Simulation summary

Within DFT-r2SCAN, cubic Ga₃AlP₄ [P4̄3m, cubic] is found to have a ΔHf of -0.57 eV per atom.
wurtzite-derived Zn₂PN₃ was studied in DFT-r2SCAN, where its ΔHf equals -0.55 eV per atom.
AgZnSn2As4 [I-4] was studied in DFT-r2SCAN, where its ΔHf equals -0.08 eV per atom.
Within DFT-r2SCAN, Ti4Sn2O9 [C2] is found to have a ΔHf of -2.74 eV per atom.
Within r2SCAN+rVV10, orthorhombic NbMoInB₂ [Pmmn, orthorhombic] is found to have a ΔHf of -0.55 eV per atom.
Within r2SCAN+rVV10, cubic Cd₄Zn₁₂S₁₅ [I4̄3m, cubic] is found to have a ΔHf of -0.88 eV per atom.
tetragonal Fe₃CrO₆ [I4̄m2, tetragonal] was studied in r2SCAN+U, where its ΔHf equals -1.82 eV per atom.
orthorhombic Tl₂Ba₂HfNb₂O₁₀ [Cmcm, orthorhombic] was studied in DFT-r2SCAN, where its ΔHf equals -2.85 eV per atom.
Within DFT-PBEsol, tetragonal TaNi₂Ru [P4/mmm, tetragonal] is found to have a ΔHf of -0.33 eV per atom.
hexagonal LaHf₂N₃ [P6₃/mmc, hexagonal] was studied in DFT-r2SCAN, where its ΔHf equals -1.75 eV per atom.
Within DFT-r2SCAN, Ca2AuSi3 [P6/mmm] is found to have a ΔHf of -0.68 eV per atom.
monoclinic Ca₃La₂Sb₃O₁₄ [C2/m, monoclinic] was studied in DFT-r2SCAN, where its ΔHf equals -2.60 eV per atom.
Within r2SCANh, Y2ScN3 [P-3m1] is found to have a ΔHf of -2.00 eV per atom.
Experimentally, Na2W2O7 (Cmce) has a formation enthalpy of -574.8 kcal/mol (298 K). orthorhombic Na₂W₂O₇ [Cmce, orthorhombic] was studied in DFT-r2SCAN, where its ΔHf equals -2.35 eV per atom.
Within DFT-r2SCAN, tetragonal WMn₄Sb₄ [I4/m, tetragonal] is found to have a ΔHf of -0.03 eV per atom.
Within r2SCAN+U, tetragonal NdBiO₃ [P4/nmm, tetragonal] is found to have a ΔHf of -2.54 eV per atom.
Within DFT-r2SCAN, orthorhombic YbRhGaGe [Pnma, orthorhombic] is found to have a ΔHf of -0.78 eV per atom.
Within DFT-r2SCAN, orthorhombic Hf₁₂Re₃Os₆Ag₅ [Cmmm, orthorhombic] is found to have a ΔHf of -0.45 eV per atom.
CuPt-ordered GaAlAs2 [R3m] was studied in r2SCANh, where its ΔHf equals -0.57 eV per atom.
Within r2SCAN+U, hexagonal Sr₂Ca₃V₃O₁₃ [P6₃/m, hexagonal] is found to have a ΔHf of -2.97 eV per atom.
NaScTe2 [R-3m] was studied in DFT-r2SCAN, where its ΔHf equals -1.42 eV per atom.
orthorhombic Ba₂LaC₁₀O₃ [Pmm2, orthorhombic] was studied in DFT-r2SCAN, where its ΔHf equals -1.12 eV per atom.
Within DFT-r2SCAN, Mg2HfPd2 [I4/mmm] is found to have a ΔHf of -0.60 eV per atom.
orthorhombic Hf₄Nb₄TlSi₈Sb₄Te₄ [Cmmm, orthorhombic] was studied in DFT-r2SCAN, where its ΔHf equals -0.59 eV per atom.